DFT results

## ScAl6N7 (space group P63)
r²SCAN results
maximum thickness-extensional electromechanical coupling k_t²: 10.3 %
maximum longitudinal piezoelectric strain coefficient: 8.3 pC/N
highest longitudinal piezoelectric stress constant: 1.85 C m⁻²
maximum e31,f: 1.36 C m⁻²
maximum longitudinal piezoelectric voltage coefficient: 72.5 mV m/N
highest thin-film figure of merit for energy harvesting (e31,f²/ε): 17.6 GPa

## SrMgCd2O4 (space group Pmn21)
r²SCAN results
maximum thickness-extensional electromechanical coupling k_t²: 21.6 %
maximum longitudinal piezoelectric strain coefficient: 50.9 pC/N
highest longitudinal piezoelectric stress constant: 1.53 C m⁻²
maximum e31,f: 2.03 C m⁻²
maximum longitudinal piezoelectric voltage coefficient: 271.0 mV m/N
highest thin-film figure of merit for energy harvesting (e31,f²/ε): 38.7 GPa

## sodium ditungstate (space group Pnma)
a symmetry test for piezoelectricity results
maximum thickness-extensional electromechanical coupling k_t²: 0.0 %
maximum longitudinal piezoelectric strain coefficient: 0.0 pC/N
unsigned longitudinal piezoelectric modulus d in the c direction: 0.0 pC/N
highest longitudinal piezoelectric stress constant: 0.00 C m⁻²
maximum e31,f: 0.00 C m⁻²
maximum longitudinal piezoelectric voltage coefficient: 0.0 mV m/N

## trisodium phosphate (space group I-42m)
r²SCAN results
maximum thickness-extensional electromechanical coupling k_t²: 7.2 %
maximum longitudinal piezoelectric strain coefficient: 10.0 pC/N
highest longitudinal piezoelectric stress constant: 0.57 C m⁻²
maximum e31,f: 0.57 C m⁻²
maximum longitudinal piezoelectric voltage coefficient: 197.6 mV m/N
highest thin-film figure of merit for energy harvesting (e31,f²/ε): 7.1 GPa

## beta-B2O3 (space group Cmc21)
r²SCAN results
maximum thickness-extensional electromechanical coupling k_t²: 2.5 %
maximum longitudinal piezoelectric strain coefficient: 2.1 pC/N
highest longitudinal piezoelectric stress constant: 0.75 C m⁻²
maximum e31,f: 0.90 C m⁻²
maximum longitudinal piezoelectric voltage coefficient: 36.1 mV m/N
highest thin-film figure of merit for energy harvesting (e31,f²/ε): 14.3 GPa

## barium sulfite (space group R3m)
r²SCAN results
maximum thickness-extensional electromechanical coupling k_t²: 20.4 %
maximum longitudinal piezoelectric strain coefficient: 35.3 pC/N
highest longitudinal piezoelectric stress constant: 0.76 C m⁻²
maximum e31,f: 0.40 C m⁻²
maximum longitudinal piezoelectric voltage coefficient: 408.4 mV m/N
highest thin-film figure of merit for energy harvesting (e31,f²/ε): 1.9 GPa

## BaZnSiS4 (space group Ama2)
r²SCAN+rVV10 results
maximum thickness-extensional electromechanical coupling k_t²: 0.6 %
maximum longitudinal piezoelectric strain coefficient: 2.6 pC/N
highest longitudinal piezoelectric stress constant: 0.20 C m⁻²
maximum e31,f: 0.21 C m⁻²
maximum longitudinal piezoelectric voltage coefficient: 34.6 mV m/N
highest thin-film figure of merit for energy harvesting (e31,f²/ε): 0.6 GPa

## Li2MgHfNb2W3O18 (space group P3)
r²SCAN results
maximum thickness-extensional electromechanical coupling k_t²: 35.5 %
maximum longitudinal piezoelectric strain coefficient: 54.3 pC/N
highest longitudinal piezoelectric stress constant: 5.24 C m⁻²
maximum e31,f: 5.47 C m⁻²
maximum longitudinal piezoelectric voltage coefficient: 84.8 mV m/N
highest thin-film figure of merit for energy harvesting (e31,f²/ε): 63.8 GPa